Calculated properties

crystal	symmetry	case	functional	remark	result
amorphous InGaO_x (In/Ga = 1/5)	-	O atom (neighbours Ga at 1.85 Å (which has 4 O), Ga at 1.90 Å (5 O), In at 2.10 Å (6 O); 2.37 Å from the defect) at an O vacancy (charge +2; the missing O was bonded to 1 In and 2 Ga; nearest metals In at 2.3 Å, Ga at 2.5 Å, Ga at 2.9 Å, Ga at 3.1 Å and Ga at 3.3 Å)	LAK ΔSCF on r²SCAN geometries	not checked against measurements; a learned potential made the glass; includes a lasting rearrangement of the glass; without the cell's charged background, about 0.2 eV higher per unit of positive charge	core-level O 1s binding-energy shift (relative to its element's mean in the defect-free film) -0.07 eV
(110) silicon with HfO2 over an interlayer of SiO2	-	O atom (bonded to 3 Hf at 2.02 to 2.28 Å; 5.2 Å from the defect's centre; 3.2 Å into the amorphous HfO2 from the SiO2/HfO2 interface nearest the channel's lower face) at interstitial H (charge +1; 5.2 Å into the amorphous HfO2 from the SiO2/HfO2 interface nearest the channel's lower face) in a stack	HSE06 ΔSCF	atoms' shifts narrowly missed their lab check; one small model of the interface; includes a wider rearrangement of the stack	core-level O 1s binding-energy shift (relative to the same atom without the defect) 1.49 eV
hexagonal La2O3	P-3m1	Y on La's site next to interstitial O, charge +2, on the O site with 4 La at 2.37 to 2.45 Å, atom: O with 1 O at 1.47 Å, 1 Y at 2.33 Å and 3 La at 2.48 to 3.21 Å, part of the defect	PBEsol ΔSCF on r²SCAN geometries	such values missed their lab check	core-level O 1s binding-energy shift (relative to the mean over O's sites in the perfect crystal) 2.98 eV
amorphous Al2O3 film on amorphous InGaZn4O7	-	O atom (bonded to 3 Al at 1.73 to 1.86 Å; 2.7 Å from the defect's centre; 4.4 Å into the amorphous Al2O3 from the interface) at an O vacancy with added H (charge +3; 2.6 Å into the amorphous Al2O3 from the interface) in a stack	r²SCAN ΔSCF on HSE06 geometries	atoms' shifts narrowly missed their lab check; one small model of the interface; includes a wider rearrangement of the stack; atoms move off their sites; the passivant doesn't stay bonded at the defect	core-level O 1s binding-energy shift (relative to the mean line inside the amorphous Al2O3 without the defect) 1.06 eV
amorphous Al2O3 on amorphous In3GaZn2O8	-	O atom (bonded to 3 Al at 1.79 to 1.85 Å; 2.6 Å from the defect's centre; 3.0 Å into the amorphous Al2O3 from the interface) at an O vacancy (charge +2; 2.1 Å into the amorphous Al2O3 from the interface) in a stack	r²SCAN ΔSCF on HSE06 geometries	atoms' shifts narrowly missed their lab check; one small model of the interface; includes a wider rearrangement of the stack; atoms move off their sites	core-level O 1s binding-energy shift (relative to the same atom without the defect) 1.31 eV
amorphous La2O3 on amorphous HfO2	-	O atom (bonded to 4 La at 2.25 to 3.14 Å; 6.3 Å from the defect's centre; 4.9 Å into the amorphous La2O3 from the other interface) at an O vacancy (charge +1; spin moment 1 μB; 3.5 Å into the amorphous La2O3 from the interface) in a stack	HSE06 ΔSCF	atoms' shifts narrowly missed their lab check; one small model of the interface; the mean of any spin-split line	core-level O 1s binding-energy shift (relative to the mean line inside the amorphous La2O3 without the defect) -0.12 eV
amorphous GaZnO_x (Ga/Zn = 1/1)	-	O atom (neighbours Ga at 1.81 Å (which has 4 O), Zn at 1.85 Å (4 O), Zn at 1.91 Å (4 O)), non-defective cell, melt-quench realization 8	r²SCAN ΔSCF	not checked against measurements; a learned potential made the glass	core-level O 1s binding-energy shift (relative to its element's mean in the defect-free film) -0.31 eV
amorphous mixed oxide of indium, gallium and zinc in the atomic proportions 5:1:6	-	O atom (neighbours Ga at 2.00 Å (which has 5 O), Zn at 2.01 Å (4 O), In at 2.06 Å (4 O), Zn at 2.06 Å (4 O); 1.72 Å from the defect) at an O vacancy (charge +2; the missing O was bonded to 2 In and 2 Zn; nearest metals Zn at 2.2 Å, In at 2.2 Å, Zn at 2.6 Å, In at 2.6 Å and Ga at 3.3 Å)	HSE06 ΔSCF on r²SCAN geometries	not checked against measurements; a learned potential made the glass; without the cell's charged background, about 0.2 eV higher per unit of positive charge	core-level O 1s binding-energy shift (relative to its element's mean in the defect-free film) 1.28 eV
m-HfO2	-	Mg-on-Hf substitution next to a Ta-on-Hf substitution (Mg_Hf–Ta_Hf), charge -1, atom: O with 1 Ta at 1.99 Å, 1 Hf at 2.03 Å and 1 Mg at 2.04 Å, 2.0 Å from the defect	HSE06 ΔSCF on r²SCAN geometries	such values missed their lab check	core-level O 1s binding-energy shift (relative to the same site in the perfect crystal) -0.30 eV; core-level O 1s binding-energy shift (relative to the mean over O's sites in the perfect crystal) -0.56 eV
(001) silicon with Hf0.5Zr0.5O2 over an interlayer of SiO2	-	O atom (bonded to 2 Si at 1.64 to 1.67 Å with an angle of 141°; 3.4 Å from the defect's centre; 1.0 Å into the amorphous SiO2 from the Si/SiO2 interface at the channel's upper face) at a Si dangling bond (backed by three Si) (charge 0; spin moment 1 μB; 0.6 Å into the Si from the Si/SiO2 interface at the channel's upper face) in a stack	r²SCAN ΔSCF on HSE06 geometries	atoms' shifts narrowly missed their lab check; one small model of the interface; the mean of any spin-split line	core-level O 1s binding-energy shift (relative to the same atom without the defect) -0.02 eV
α-cristobalite SiO2(101) with 4.9 single silanols per nm²	-	O atom (in a molecule with no bond to the surface; bonded to C; one of 2 alike) of intact adsorbed RuCpEt(CO)2, coverage 0.61 per nm²	r²SCAN ΔSCF on r²SCAN+rVV10 geometries	not checked against measurements	core-level O 1s binding-energy shift (relative to O bonded to C in gaseous RuCpEt(CO)2) 0.28 eV; initial-state part of the O 1s shift (relative to O bonded to C in gaseous RuCpEt(CO)2) 0.88 eV; final-state (screening) part of the O 1s shift (relative to O bonded to C in gaseous RuCpEt(CO)2) -0.60 eV
amorphous InGaO_x (In/Ga = 2/1)	-	O atom (neighbours Ga at 1.88 Å (which has 5 O), Ga at 1.91 Å (5 O), In at 2.20 Å (6 O), In at 2.46 Å (6 O)), non-defective cell, melt-quench realization 7	LAK ΔSCF on r²SCAN geometries	not checked against measurements; a learned potential made the glass	core-level O 1s binding-energy shift (relative to its element's mean in the defect-free film) -0.19 eV
atomistic model 2 of SiO2 on the (111) surface of silicon	-	O atom (bonded to 2 Si at 1.60 to 1.61 Å with an angle of 162°; 4.4 Å from the defect's centre; 1.8 Å into the amorphous SiO2 from the interface) at a Si dangling bond (backed by three Si, a centre of the Pb family) (charge +1; 1.5 Å into the Si from the interface) in a stack	r²SCAN ΔSCF on HSE06 geometries	atoms' shifts narrowly missed their lab check; one small model of the interface	core-level O 1s binding-energy shift (relative to the mean line inside the amorphous SiO2 without the defect) -0.13 eV
amorphous SiO2 on amorphous InGaZnO4	-	O atom (bonded to 2 Ga at 1.83 Å with an angle of 139°; 2.9 Å from the defect's centre; 3.0 Å into the amorphous InGaZnO4 from the interface) at an O vacancy with 2 N in place of 2 O beside it (charge 0; 1.0 Å into the amorphous InGaZnO4 from the interface) in a stack	HSE06 ΔSCF	atoms' shifts narrowly missed their lab check; one small model of the interface; includes a wider rearrangement of the stack	core-level O 1s binding-energy shift (relative to the mean line inside the amorphous InGaZnO4 without the defect) -0.28 eV
MgO	-	Al-on-Mg substitution next to a missing Mg atom (Al_Mg–v_Mg), charge -1, atom: O with 1 Al at 1.90 Å and 4 Mg at 2.00 to 2.20 Å, 1.9 Å from the defect	r²SCAN ΔSCF	such values missed their lab check	core-level O 1s binding-energy shift (relative to the perfect crystal) -0.56 eV; initial-state part of the O 1s shift (relative to the perfect crystal) -0.62 eV; final-state (screening) part of the O 1s shift (relative to the perfect crystal) 0.06 eV
amorphous InZnO_x (In/Zn = 2/1)	-	O atom (neighbours Zn at 2.07 Å (which has 4 O), In at 2.14 Å (6 O), In at 2.18 Å (5 O), In at 2.25 Å (5 O)), non-defective cell, melt-quench realization 3	r²SCAN ΔSCF	not checked against measurements; a learned potential made the glass	core-level O 1s binding-energy shift (relative to its element's mean in the defect-free film) 0.35 eV
bixbyite In2O3	-	Al-on-In substitution next to a Mo-on-In substitution (Al_In–Mo_In), charge +3, on the In site with 6 O at 2.18 Å and the In site with 6 O at 2.13 to 2.23 Å, atom: O with 1 Mo at 1.82 Å and 2 In at 2.36 to 2.39 Å, 1.8 Å from the defect	PBEsol ΔSCF on r²SCAN geometries	such values missed their lab check	core-level O 1s binding-energy shift (relative to the perfect crystal) 1.68 eV
Al2O3 on (0001) 4H-SiC	-	O atom (bonded to 3 Al at 1.77 to 1.81 Å; 4.1 Å from the defect's centre; 4.4 Å into the amorphous Al2O3 from the interface at the C face (000-1) of 4H-SiC) at an O vacancy (charge +2; 2.1 Å into the amorphous Al2O3 from the interface at the C face (000-1) of 4H-SiC) in a stack	PBEsol ΔSCF on HSE06 geometries	atoms' shifts narrowly missed their lab check; one small model of the interface; includes a wider rearrangement of the stack	core-level O 1s binding-energy shift (relative to the mean line inside the amorphous Al2O3 without the defect) 0.97 eV; initial-state part of the O 1s shift (relative to the mean line inside the amorphous Al2O3 without the defect) 1.02 eV; final-state (screening) part of the O 1s shift (relative to the mean line inside the amorphous Al2O3 without the defect) -0.05 eV
bare Mo(110)	-	O atom (bonded to C and Hf, and to Mo of the surface) of intact adsorbed Hf(MeCp)2Me(OMe), coverage 0.65 per nm²	PBEsol ΔSCF on r²SCAN+rVV10 geometries	not checked against measurements; partly dissociated, with a bond stretched by over 18%; at best metastable, as a reacted form is lower	core-level O 1s binding-energy shift (relative to O bonded to C and Hf in gaseous Hf(MeCp)2Me(OMe), after adding the adsorbate-free surface's work function) 0.38 eV
amorphous mixed oxide of indium, gallium and zinc in the atomic proportions 1:1:4	-	O atom (of a hydroxyl; neighbours Zn at 2.04 Å (which has 5 O), Zn at 2.04 Å (4 O), Zn at 2.09 Å (4 O); H at 1.002 Å; 1.0 Å from the defect) at interstitial H (charge -1; as a hydroxyl; nearest metals Zn at 2.3 Å, Zn at 2.5 Å, Zn at 2.5 Å, Zn at 2.6 Å and Ga at 2.9 Å)	r²SCAN ΔSCF	a learned potential made the glass; it may ionize in a larger cell; metals trap two of the electrons, and in HSE06 such forms are almost never as stable as charge +1; includes a lasting rearrangement of the glass; without the cell's charged background, about 0.2 eV higher per unit of positive charge	core-level O 1s binding-energy shift (relative to its element's mean in the defect-free film) 1.01 eV
TiN(001)/m-HfO2(010)/TiN(001) stack with 3.7 extra O atoms per nm²	-	O atom (bonded to 1 Si at 1.69 Å and 3 Hf at 2.22 to 2.46 Å; bonded to the added Si; 4.3 Å into the monoclinic HfO2(010) from the electrode's outer plane) at Si on Hf's site (3.6 Å into the monoclinic HfO2(010) from the electrode's outer plane) in a stack	r²SCAN ΔSCF	atoms' shifts narrowly missed their lab check; one small model of the interface; includes a wider rearrangement of the stack; the shift's zero is unsure by a few tenths of an eV	core-level O 1s binding-energy shift (relative to the mean line 3 to 5.5 Å from the metal in the monoclinic HfO2(010) without the defect) 1.26 eV
amorphous HfO2 film on amorphous InGa3Zn2O8	-	O atom (bonded to 1 H at 0.98 Å and 2 Hf at 2.11 to 2.18 Å; bonded to the added H; 5.2 Å into the amorphous HfO2 from the interface) at interstitial H (charge +1; 5.7 Å into the amorphous HfO2 from the interface) in a stack	PBEsol ΔSCF on HSE06 geometries	atoms' shifts narrowly missed their lab check; one small model of the interface; includes a wider rearrangement of the stack	core-level O 1s binding-energy shift (relative to the same atom without the defect) 1.50 eV; initial-state part of the O 1s shift (relative to the same atom without the defect) 0.78 eV; final-state (screening) part of the O 1s shift (relative to the same atom without the defect) 0.72 eV
alpha-quartz GeO2	-	oxygen divacancy (v_O–v_O), charge +2, atom: O with 3 Ge at 1.88 to 1.92 Å, 1.9 Å from the defect	HSE06 ΔSCF on r²SCAN geometries	such values missed their lab check; an unsure alignment	core-level O 1s binding-energy shift (relative to the perfect crystal) 2.39 eV
amorphous InZnO_x (In/Zn = 1/5)	-	O atom (of a hydroxyl; neighbours Zn at 2.04 Å (which has 4 O), Zn at 2.06 Å (4 O), Zn at 2.09 Å (4 O); H at 0.977 Å; 0.98 Å from the defect) at interstitial H (charge -1; as a hydroxyl; nearest metals Zn at 2.4 Å, Zn at 2.4 Å, Zn at 2.5 Å, Zn at 2.6 Å and Zn at 2.6 Å)	LAK ΔSCF on r²SCAN geometries	a learned potential made the glass; it may ionize in a larger cell; metals trap two of the electrons, and in HSE06 such forms are almost never as stable as charge +1; includes a lasting rearrangement of the glass; without the cell's charged background, about 0.2 eV higher per unit of positive charge	core-level O 1s binding-energy shift (relative to its element's mean in the defect-free film) 1.97 eV